Formula  Space group  Case  Theory  Remark  Surface energy σ [J m-2]
La$_3$As$_2$S  P$\bar{3}$m1  (10$\bar{1}$0)-oriented surface, film 11.1 angstroms in thickness  PBEsol  -  1.6
Ti-Ru-Al compound TiRu$_5$Al$_4$  P4/mmm  (110)-oriented surface, film 4.2 angstroms in thickness  PET-OMAD-S (machine-learned potential)  -  2.5
strontium niobium oxide (Sr$_2$NbO$_4$)  I4/mmm  (100)-oriented surface, film 4.0 angstroms in thickness  HSE06  doubtful: it includes the strain energy of another functional's geometry  0.8
MgCd$_4$Se$_2$Te$_3$  R3m  (11$\bar{2}$0)-oriented surface, film 6.7 angstroms in thickness  PET-MAD-S 1.6 (machine-learned potential)  -  0.3
Sr2IrGe  Amm2  (010) surface, 11.8 Å film  MACE-MPA-0 (machine-learned potential)  -  0.7
La-Zn-Al compound LaZnAl  Imm2  (100)-oriented surface, film 9.2 angstroms in thickness  WC  doubtful: it includes the strain energy of another functional's geometry  1.3
Mn-Fe-Co compound Mn$_3$Fe$_2$Co  Cmm2  (010)-oriented surface, film 7.9 angstroms in thickness  MEAM (force field)  -  1.9
cobalt nickel silicide (CoNi$_4$Si$_{10}$)  I4/m  (101)-oriented surface, film 9.1 angstroms in thickness  PBEsol  -  1.7
L21 MnCo$_2$Al  -  (110)-oriented surface, film 4.0 angstroms in thickness  PBEsol  -  2.7
Co-Pd-Ni compound Co$_2$PdNi$_6$  C2/m  (001)-oriented surface, film 7.1 angstroms in thickness  r2SCAN+SOC  doubtful: it includes the strain energy of another functional's geometry  2.7
potassium trifluoroargentate(II) (KAgF$_3$)  Pnma  (100)-oriented surface, film 12.3 angstroms in thickness  r2SCAN+rVV10  -  0.4
Be2CdSe3  Fdd2  (010) surface, 17.4 Å film  PBEsol  -  0.4
CaBi  P4/mmm  (110) surface, 13.1 Å film  r2SCAN+D3(BJ)  -  0.6
Ru-Co-Ni-Al compound RuCoNiAl  I$\bar{4}$m2  (100)-oriented surface, film 7.2 angstroms in thickness  PBEsol  -  2.5
lanthanum cobalt nickel oxide (La$_2$CoNiO$_6$)  R$\bar{3}$  (11$\bar{2}$0)-oriented surface, film 5.4 angstroms in thickness  HSE06  doubtful: it includes the strain energy of another functional's geometry  1.0
Al3PAs2  Cmc21  (010) surface, 10.3 Å film  SevenNet-0 (machine-learned potential)  -  0.6